First-principles data

crystal	space group	system	theory	lowest optical phonon at the zone centre (negative if imaginary) [cm⁻¹]
wurtzite CdTe	P63mc	+1% uniaxial strain along [0001]	DFT-LDA	27.62